PBEsol gives the In impurity on the (0001) surface of Ru [P6_3/mmc] (In as a ledge adatom at the close-packed B ledge (triangular riser), line density 1/(8.1 Å), unreconstructed (01-19) vicinal face, terraces of mean width 10.5 Å bounded alternately by A and B ledges) a height h above the ideal (unrelaxed) step edge of 0.14 Å, a lateral offset from the unrelaxed step edge toward the lower terrace of 2.37 Å and a nearest In–Ru separation of 2.79 Å. PBEsol gives the W impurity on the (100) surface of Cu [Fm-3m] (surface: vicinal (9 -1 1), unreconstructed, step direction: [011], terrace width: 11.4 Å, line density: 1 W per 7.6 Å of step, site: step edge, substituting Cu) a height h above the ideal (unrelaxed) step edge of -0.03 Å, a lateral offset from the unrelaxed step edge toward the lower terrace of -0.10 Å and a nearest W–Cu separation of 2.50 Å.